First-principles data

formula	symmetry	functional	V/N [Å³ per atom]
Ge4MoNbTi6	No. 12	DFT (PBEsol)	15